According to ωB97M-V//r²SCAN+rVV10, the reaction [C2F3O2]* + MoO2Cl2 → Cl* + [C2F3O2]MoO2Cl* at a full inhibitor layer of CF3COOH (bound by CF3COOH + OH* → C2O2F3* + H2O; 3.6 per nm²) on amorphous Al2O3 with 7.2 OH per 100 Å² of surface (1.11 nm² cell) (remark: not checked against measurements; a chelated product may be lower; one patch of a glass that a learned potential made; other bonds change too; the slab has a lower form) has a final-state energy with products adsorbed, relative to reactants at infinite separation of 0.23 eV.

At the ωB97M-V with measured sublimation enthalpies and rev-vdW-DF2's formation energy of the solid level, the reaction Co(CH2CHCH2)(CO)3(g) + 2/3 Si3H8(g) → CoSi2(s) + 1/2 C2H4(g) + C2H2(g) + 3 CO(g) + 19/6 H2(g) (remark: this method missed its lab check) shows a reaction enthalpy at 298 K of 0.21 eV.

According to r²SCAN, fluorine trapped by the oxygen vacancy in tetragonal IrO2 (space group P4_2/mnm) (F next to 3 Ir and 1 O) (remark: not checked against measurements) has a binding energy E_b between the vacancy and the F interstitial (zero-point vibrations omitted, positive if binding is favourable) of 5.44 eV and an E_b of interstitial F to the vacancy (with ZPE, E_b > 0 for attraction) of 5.45 eV.

According to r²SCAN+rVV10//rev-vdW-DF2, Al(EtCp)(CH3) adsorbed on Al/Co-terminated CoAl(110) (remark: the same calculation in rev-vdW-DF2 missed its lab check; the slab's lower magnetic state isn't used) has an E_f [reference phases: Al(s), CH4(g), H2(g)] of 5.14 eV.

At the HSE level, the Mo_Te + V_Te pair on opposite faces of a free-standing 2H-MoTe2 monolayer (remark: such sites, shapes and spins missed their lab check) shows a total magnetic moment (spin only) in charge state +2 of 0.0 Bohr magnetons.

At the B2GP-PLYP-D3(BJ)//ωB97X-D3(BJ) level, the gas-phase bond fission of RuH2(PF3)4 yielding RuH(PF3)4 + H (remark: not checked against measurements) shows a BDE at 0 K of 3.11 eV.

According to HSE, an O vacancy (charge +1; the missing O was bonded to 2 In and 1 Ga; nearest metals In at 2.1 Å, Ga at 2.5 Å, In at 2.6 Å, Zn at 3.1 Å and In at 4.0 Å) in amorphous In-Ga-Zn oxide (In:Ga:Zn = 1:1:2) (remark: not checked against measurements; a learned potential made the glass) has an energy of charge state q minus the mean energy of states q−1 and q+1 (q is never stable when positive) of 0.79 eV.

At the ωB97M-V//ωB97X-D3(BJ) level, the gas-phase ion-pair formation e⁻ + W(tBu)Cl5 → W(tBu)Cl4⁺ + Cl⁻ + e⁻ (remark: not checked against measurements; a ground state's spin is unsure) shows a thermodynamic threshold energy at 0 K of 6.23 eV.

At the rev-vdW-DF2 level, an adatom of carbon on the Mo3Si(110) surface terminated by silicon atoms (1.5 C atoms/nm², most stable site) shows a Δz of C from the topmost clean-surface atoms (positive outward) of 0.75 Å, a C–Mo NN distance of 2.01 Å, a C–Si NN distance of 2.15 Å and a Bader effective charge of C of -1.27 e.

According to PBE0-D3(BJ)//ωB97X-D3(BJ), gaseous AsMe2Ph (name: dimethyl(phenyl)arsine) (remark: not checked against measurements) has a VIE of 8.46 eV and an adiabatic ionization energy (AIE) of 7.53 eV.

At the ωB97M-V//ωB97X-D3(BJ) level, the gas-phase ion-pair formation e⁻ + MoCpH(CO) → MoCpH⁻ + CO⁺ + e⁻ (remark: not checked against measurements) shows a thermodynamic threshold energy at 0 K of 15.05 eV.

At the transition-state theory on ωB97M-V//r²SCAN+rVV10 level, the reaction C5H13O3Si* + H* → C5H14O3Si at a full inhibitor layer of trimethoxy(propyl)silane (bound by Si(nPr)(OMe)3 + H* → SiC5H13O2* + CH4O; 2.8 per nm²) on amorphous SiO2 with 4.1 OH per 100 Å² of surface (1.45 nm² cell) (remark: r2SCAN+rVV10 missed its lab check on layers' densities and losses; a higher saddle may lie on the way; one patch of a glass that a learned potential made; the slab has a lower form; with estimated vibrations) shows a lg(k_forward/s⁻¹) at 250 °C of -22.9.